First-principles data

formula, symmetry, system, theory, N(E) within ~0.4 eV of E_F [states/eV per atom], spin polarisation of the electronic states near the Fermi level [%], total spin moment m_s of the cell [μB], largest on-site spin moment [μB]
trigonal Al3 Co4 Ti2, "P-3m1, trigonal", "Al-site Si (Si(Al)) (14-fold site), 1 of 12 replaced", HSE12, 0.211, 54.16, 21.05, 1.794
NbMnRuIr, F-43m, "neutral Nb-on-Ru antisite, 32-atom cell", r²SCAN, 0.338, 43.66, 36.29, 4.021